DFT results

Formula, Space group, System, Method, Remark, Result
zinc-blende InP, F-43m, "Ru on In's site, charge +1, atom: P with 1 Ru at 2.27 Å and 3 In at 2.63 Å, 2.3 Å from the defect", HSE06 ΔSCF on r2SCAN geometries, "such values missed their lab check, which had only other elements; one k-point can split like atoms by about 0.3 eV", P 2p core-level shift relative to the perfect crystal 0.60 eV
P21/c monoclinic phase of HfO2 with Pr dopants at 18.8% of cation sites and charge-neutralizing O vacancies at 4.69% of sites, -, "0 GPa, Hf26Pr6O61 quasirandom supercell, single configuration", r2SCAN meta-GGA, not checked against measurements; 4f levels left out, computed E_gap (counting any defect levels) 4.45 eV
5-atom palladium nucleus on the clean NiAl(110) surface, -, lowest in energy among the flat-lying isomers, r2SCAN+rVV10, -, "min. d(Pd–Pd), intracluster 2.76 angstrom; d_min to surface Al 2.42 angstrom; net Bader charge of the cluster -3.92 e; total Hirshfeld spin moment of the cluster 0.0 μB; metal–support adhesion energy of the whole cluster, with the free cluster held in its adsorbed shape (positive if bound) 14.95 eV"
MoP, P-6m2, "vacancy-mediated migration of Bi, occupying the P lattice site, associated with a missing P atom", RPBE on r2SCAN geometries, not checked against measurements, impurity–vacancy binding energy (positive if attractive) 0.16 eV